At the HSE06-D3(BJ)//r2SCAN+rVV10 level, the etch step (*Si)SiH2Cl + H2O(g) → *SiH + SiH2Cl(OH)(g) (H2O breaking the last Si-Si back bond) on Si(111) capped by a monolayer of H, one on each topmost Si (1.15 nm² supercell) (remark: r2SCAN+rVV10 missed its lab check on barriers) shows an activation barrier (from the adsorbed state) of 1.39 eV, a transition-state energy (relative to the separated reactants) of 1.20 eV, a reverse barrier (from the adsorbed products) of 1.89 eV and an overall barrier (largest rise from any state to a later one, desorption included) of 1.39 eV.

At the optB88-vdW//r2SCAN+rVV10 level, the reaction OctPO3H2 → C8H18O3P* + H* (by O-H scission, opening one of the surface's Si-O bonds; OctPO3H2 = octylphosphonic acid) on amorphous SiO2 surface with an OH density of 4.1 nm⁻² (surface cell area 2.90 nm²) (remark: r2SCAN+rVV10 missed its lab check on barriers; a lower path may exist; one patch of a glass that a learned potential made; the slab has a lower form) shows an activation barrier (from the adsorbed state) of 0.77 eV and a transition-state energy (relative to the separated reactants) of -1.26 eV.

At the ωB97M-V//r2SCAN+rVV10 level, the reaction O-H* + Ru(cymene)(chd) → O-Ru(chd)(cymene·H)* (Ru(cymene)(chd) = (1,3-cyclohexadiene)(p-cymene)ruthenium) on β-phase Si3N4(0001) covered by 6.0 OH and 6.0 NH per nm² (surface cell area 1.50 nm²) (remark: r2SCAN+rVV10 missed its lab check on barriers; a lower path may exist; the saddle may be that of another motion; the slab has a lower form) shows an activation barrier (from the adsorbed state) of 1.99 eV and a transition-state energy (relative to the separated reactants) of 0.97 eV.

According to rev-vdW-DF2//r2SCAN+rVV10, the reaction O-Hf(NEtMe)3* + H2O → O-Hf(NEtMe)2(OH)* + HNEtMe (co-reactant's ligand exchange; following O-H* + Hf(NEtMe)4 → O-Hf(NEtMe)3* + HNEtMe; the grafted Hf is bonded to two O of the surface) on hydroxylated m-HfO2(-111), OH_t = 2.3 nm⁻² and OH_br = 2.3 nm⁻² (t = terminal, br = bridging) (1.31 nm² supercell) (remark: r2SCAN+rVV10 missed its lab check on barriers; a higher saddle may lie on the way; the barrier may be largely the molecule's release from another site) has an activation barrier (from the adsorbed state) of 1.17 eV, a transition-state energy (relative to the separated reactants) of 0.01 eV and a reverse barrier (from the adsorbed products) of 0.69 eV.

At the rev-vdW-DF2//r2SCAN+rVV10 level, the reaction H2O(g) → OH* + H* (dissociative adsorption; OH goes to the In atom and H to the P atom) at the two atoms of one dimer (bare In and bare P) on clean InP(001)-(2×4) with surface heterodimers (2.77 nm² supercell) (remark: r2SCAN+rVV10 missed its lab check on barriers) shows an activation barrier (from the adsorbed state) of 0.88 eV, a transition-state energy (relative to the separated reactants) of 0.38 eV and a reverse barrier of 0.72 eV.

According to HSE06-D3(BJ)//r2SCAN+rVV10, the ligand transfer F* + AlCl(CH3)2 → Cl* + AlF(CH3)2, which hands Cl to a top Al atom (originally bonded to 2 O and 2 F) on fluorinated alpha-Al2O3(0001), 10.2 F/nm² (1.37 nm² supercell) (remark: r2SCAN+rVV10 missed its lab check on barriers; a higher saddle may lie on the way; a lower path may exist; the starting site has a lower form) has an activation barrier (from the adsorbed state) of 0.15 eV, a transition-state energy (relative to the separated reactants) of -1.63 eV, a reverse barrier (from the adsorbed products) of 0.37 eV and an overall barrier (largest rise from any state to a later one, desorption included) of 1.94 eV.

At the rev-vdW-DF2//r2SCAN+rVV10 level, the reaction In(CH3)3(g) + H* → In(CH3)2* + CH4(g) (exchange with a surface group; the molecule's C atom bonds to the surface group's H atom, and the rest of the molecule stays on the surface) at a surface N adatom on N-adatom 2×2 surface of GaN(0001), covered with H (1.05 nm² supercell) (remark: not checked against measurements) shows an activation barrier (from the adsorbed state) of 1.31 eV, a transition-state energy (relative to the separated reactants) of 0.55 eV, a reverse barrier (from the adsorbed products) of 1.55 eV and an overall barrier (largest rise from any state to a later one, desorption included) of 1.31 eV.

At the HSE06-D3(BJ)//r2SCAN+rVV10 with a CCSD(T) cluster correction level, the reaction GeH3SiH3(g) + H* → GeH3* + SiH4(g) (exchange with a surface group; the molecule's Ge atom gives one of its own H atoms to the leaving group, and takes the surface's) at a surface Ge atom next to Ge on H-terminated Si(001)-(2×1) (cell area 2.36 nm²) (remark: not checked against measurements) shows an activation barrier (from the adsorbed state) of 1.75 eV, a transition-state energy (relative to the separated reactants) of 1.27 eV, a reverse barrier (from the adsorbed products) of 2.01 eV and an overall barrier (largest rise from any state to a later one, desorption included) of 1.75 eV.

According to r2SCAN+rVV10, the reaction Si2H6(g) → SiH3* + SiH3* (dissociative adsorption) at the two atoms of one dimer (bare Si and bare Si) on H-terminated Si(001)-(2×1) apart from the reaction site, with one subsurface Ga atom directly below the reaction site (2.36 nm² supercell) (remark: this method missed its lab check on barriers) has an activation barrier (from the adsorbed state) of 0.49 eV, a transition-state energy (relative to the separated reactants) of 0.04 eV, a reverse barrier of 1.96 eV and an overall barrier (largest rise from any state to a later one) of 0.49 eV.

According to HSE06-D3(BJ)//r2SCAN+rVV10, the reaction SiH4(g) → SiH3* + H* (dissociative adsorption) at the two atoms of one dimer (bare Si and bare Si) on clean Si0.25Ge0.75(001)-(2×1) surface, pseudomorphically strained to Si (−3.0% strain) (2.36 nm² supercell) (remark: r2SCAN+rVV10 missed its lab check on barriers; one random arrangement of the alloy) has an activation barrier (from the adsorbed state) of 0.33 eV, a transition-state energy (relative to the separated reactants) of -0.13 eV, a reverse barrier of 2.12 eV and an overall barrier (largest rise from any state to a later one) of 0.33 eV.

According to rev-vdW-DF2//r2SCAN+rVV10, the reaction HfCp(OMe)3 → Hf(C5H5)(OMe)2* + OMe* (HfCp(OMe)3 = (cyclopentadienyl)trimethoxohafnium) on bare Mo(110) (1.12 nm² cell) (remark: r2SCAN+rVV10 missed its lab check on barriers) has an activation barrier (from the adsorbed state) of 0.51 eV and a transition-state energy (relative to the separated reactants) of -2.39 eV.

According to rev-vdW-DF2//r2SCAN+rVV10, the reaction Ru(dmbd)(CO)3 → Ru(CO)3* + dmbd* (Ru(dmbd)(CO)3 = tricarbonyl(2,3-dimethylbutadiene)ruthenium) at a full inhibitor layer of ethanol (bound by EtOH → C2H5O* + ½ H2; 6.7 per nm²), less one molecule per cell, on pristine TiN(100) (surface cell area 1.78 nm²) (remark: not checked against measurements; a structure isn't fully relaxed; from a constrained structure, not a true saddle; its electronic state is in doubt) has an activation barrier (from the adsorbed state) of 2.48 eV.

According to RPBE//r2SCAN+rVV10, the reaction SiH4(g) → SiH3* + H* (dissociative adsorption) at the two atoms of one dimer (bare Si and bare Si) on clean Si0.75Ge0.25(001)-(2×1) surface, pseudomorphically strained to Si (−1.0% strain) (2.36 nm² supercell) (remark: r2SCAN+rVV10 missed its lab check on barriers; one random arrangement of the alloy) has an activation barrier (from the adsorbed state) of 0.38 eV, a transition-state energy (relative to the separated reactants) of 0.37 eV and a reverse barrier of 1.98 eV.

According to r2SCAN+rVV10, the etch step CCl4(g) → CCl2 (on 1 O) + 2 Cl (each on 1 Ti) (CCl4 breaking its C-Cl bond) on bare rutile TiO2(110) (1.15 nm² cell) (remark: not checked against measurements; sensitive to the slab's thickness; the saddle may be that of another motion) has an activation barrier (from the adsorbed state) of 1.13 eV, a transition-state energy (relative to the separated reactants) of 0.41 eV, a reverse barrier of 3.14 eV and an overall barrier (largest rise from any state to a later one) of 1.13 eV.

According to rev-vdW-DF2//r2SCAN+rVV10, the reaction O-H* + Si2Cl6 → O-Si(SiCl3)Cl2* + HCl (first ligand exchange; SiCl3 = trichlorosilyl) on β-phase Ga2O3(010) surface after hydroxylation, with areal densities of 5.8 nm⁻² for terminal OH and 5.8 nm⁻² for bridging OH (1.37 nm² supercell) (remark: r2SCAN+rVV10 missed its lab check on barriers; a lower path may exist) has an activation barrier (from the adsorbed state) of 0.11 eV, a transition-state energy (relative to the separated reactants) of -0.51 eV, a reverse barrier (from the adsorbed products) of 0.44 eV and an overall barrier (largest rise from any state to a later one, desorption included) of 0.32 eV.

At the rev-vdW-DF2//r2SCAN+rVV10 level, the reaction SiH2Cl2(g) → SiH2Cl* + Cl* (dissociative adsorption) at two neighbouring top atoms (bare Si and bare Si) on 4H-SiC(0001) with H on all other sites (0.98 nm² supercell) (remark: r2SCAN+rVV10 missed its lab check on barriers; a spin crossing wasn't calculated; its electronic state is in doubt) shows an activation barrier (from the adsorbed state) of -0.09 eV, a transition-state energy (relative to the separated reactants) of -0.40 eV, a reverse barrier of 2.64 eV and an overall barrier (largest rise from any state to a later one) of 0.00 eV.